{"compound": "quartz (SiO2)", "space_group": "P3221, #154", "system": "complex formed by Sn at the Si position and As at the Si position, charge 0, spin 1/2, about C1 symmetry, nucleus: O with 1 Si at 1.63 Å and 1 As at 1.83 Å, 1.83 Å from the atom with the most spin", "method": "HSE", "remark": "this charge is never the stable one", "principal component of A(¹⁷O) with the smallest absolute value [MHz]": -100, "principal component of A(¹⁷O) with the second-largest magnitude [MHz]": -100, "¹⁷O principal hyperfine coupling constant (largest in magnitude) [MHz]": -213, "A_iso^core(¹⁷O) [MHz]": 29.6}
{"compound": "α-quartz GeO2", "system": "complex formed by the Ge vacancy and Hf at the Ge position, charge -1, spin 1/2, about C1 symmetry, nucleus: O with 1 Ge at 1.70 Å and 1 Hf at 2.10 Å, part of the defect, 2.51 Å from the atom with the most spin", "method": "HSE", "principal component of A(¹⁷O) with the smallest absolute value [MHz]": -4.21, "principal component of A(¹⁷O) with the second-largest magnitude [MHz]": -4.87, "¹⁷O principal hyperfine coupling constant (largest in magnitude) [MHz]": -17.5, "A_iso^core(¹⁷O) [MHz]": 3.33}